Calculated properties

Compound & Space group & System & Theory & Substitution energy [eV] \\
\hline
monoclinic GeSi$_{4}$ & C2/m & Ga on the Ge site (GaGe), site fraction 1/6 & PET-OMAD-S (machine-learned potential) & 0.33 \\